Compound	Space group	Theory	Volume per atom [Å^3/atom]
InGaTe2	R3m	HSE06+D3	31.1
K4ZnO3	C2/m	r2SCAN	20.6